Computed values

Within r2SCAN meta-GGA, a (111) slab of magnesium zirconium nitride MgZr3N (Pm-3m, no. 221) (outermost layer MgZr3, subsurface N) is found to have a work function of 4.10 eV.

Within r2SCAN meta-GGA, the (110) surface of L12 LaPd3 (Pm-3m) (ending in half a plane of Pd over LaPd) is found to have a work function of 3.58 eV.

A (100) slab of ScRh2Al intermetallic (Fm-3m, no. 225) (outermost layer half a plane of Rh, subsurface ScAl) was studied in r2SCAN meta-GGA, where its work function equals 3.67 eV.

Within r2SCAN meta-GGA, the (0001) surface of LiYCu2P2 (P-3m1) (ending in half a plane of Li over Cu) is found to have a work function of 2.84 eV.

A (100) slab of YbCd intermetallic (Pm-3m, no. 221) (outermost layer Cd, subsurface Yb) was studied in r2SCAN meta-GGA, where its work function equals 3.81 eV.

cubic spinel ZnIn2O4(111) surface (outermost layer half a plane of In, subsurface Zn) was studied in r2SCAN meta-GGA, where its work function equals 5.50 eV.

A (105) slab of Ir4PtAl5 intermetallic (P4/mmm, no. 123) (outermost layer Ir4PtAl5, subsurface Ir4PtAl5) was studied in r2SCAN meta-GGA, where its work function equals 5.05 eV.

Fe2AlB2 MAB phase(001) surface (outermost layer 2 Fe, subsurface AlB2) was studied in r2SCAN meta-GGA, where its work function equals 4.14 eV.

Within r2SCAN meta-GGA, delta-Ni5Ga3(221) surface (outermost layer NiGa, subsurface Ni3Ga) is found to have a work function of 4.90 eV.

A (201) slab of tungsten iron boride W2FeB2 (P4/mbm, no. 127) (outermost layer B, subsurface W) was studied in r2SCAN meta-GGA, where its work function equals 4.91 eV.

Within r2SCAN meta-GGA, a (001) slab of TiW intermetallic (Amm2, no. 38) (outermost layer Ti, subsurface 3 W) is found to have a work function of 4.67 eV.

A (001) slab of Ca5Zn2In intermetallic (I4/mcm, no. 140) (outermost layer CaZn2, subsurface 2 Ca) was studied in r2SCAN meta-GGA, where its work function equals 3.06 eV.

The (10-11) surface of Ba4Al5 (P63/mmc) (ending in Ba over Al (out of 3 Al), Ba, Al, Al, Ba, 2 Al (out of 3 Al) and Ba) was studied in r2SCAN meta-GGA, where its work function equals 2.12 eV.

Within r2SCAN meta-GGA, a (111) slab of Zr6Pd7Al16 intermetallic (Fm-3m, no. 225) (outermost layer 3 Zr, subsurface 3 Al) is found to have a work function of 4.10 eV.

A (40-1) slab of cobalt palladium niobium selenide Co2PdNb4Se12 (C2/m, no. 12) (outermost layer half a plane of Se, subsurface Se (out of PdSe2), Se, Co, Nb, Nb, Se, 2 Se, Se, PdSe (out of PdSe2), Se, half a plane of Se and Se) was studied in r2SCAN+rVV10, where its work function equals 5.45 eV.

Within r2SCAN+rVV10, a (101) slab of Sr2Bi intermetallic (I4/mmm, no. 139) (outermost layer half a plane of Sr, subsurface Sr and Bi) is found to have a work function of 2.39 eV.

A (001) slab of CoIr3 intermetallic (I4/mmm, no. 139) (outermost layer 2 Ir, subsurface CoIr) was studied in r2SCAN meta-GGA, where its work function equals 5.44 eV.

cubic Laves phase LaAl2(110) surface (outermost layer Al, subsurface LaAl) was studied in r2SCAN meta-GGA, where its work function equals 4.17 eV.

A (0001) slab of zirconium nickel arsenide Zr2NiAs2 (P6_3/mmc, no. 194) (outermost layer half a plane of As, subsurface Zr) was studied in r2SCAN meta-GGA, where its work function equals 4.70 eV.

The (001) surface of LiPd2Tl (I4/mmm) (ending in half a plane of LiTl over 2 Pd) was studied in r2SCAN meta-GGA, where its work function equals 3.59 eV.

A (100) slab of HoAl3 intermetallic (Pm-3m, no. 221) (outermost layer 2 Al, subsurface HoAl) was studied in r2SCAN meta-GGA, where its work function equals 4.40 eV.

full-Heusler Ni2ZrSn(100) surface (outermost layer ZrSn, subsurface 2 Ni) was studied in r2SCAN meta-GGA, where its work function equals 3.55 eV.

A (100) slab of bismuth copper oxide Bi2Cu3O8 (P2_1/c, no. 14) (outermost layer O, subsurface O and Bi) was studied in r2SCAN meta-GGA, where its work function equals 6.40 eV.

Within r2SCAN meta-GGA, AgPS(011) surface (Pnma, no. 62) (outermost layer Ag, subsurface P) is found to have a work function of 5.33 eV.